Computed values

When a surface Zr atom (bonded to 6 O, and to Cl of the adsorbate; 1.6 Å below the adsorbate-free surface's top heavy atom) beside reacted SOCl2 (split into OS (on O and Zr), HCl (with H from the slab, on Zr) and Cl (on Zr)) on monoclinic ZrO₂(-111) hydroxylated to 4.5 bridged OH groups/nm² (coverage 0.75 × 10¹⁴ cm⁻²) is calculated with PBEsol ΔSCF on r2SCAN+rVV10 geometries (remark: its lab check passed, but had no case like this; its calibration, in a metal, may not carry over; other products may be lower; less sure for a transition metal in a compound), the Zr 3d5/2 binding energy (referenced to the vacuum level of the adsorbate-free surface, calibrated to one measured line) is 185.57 eV.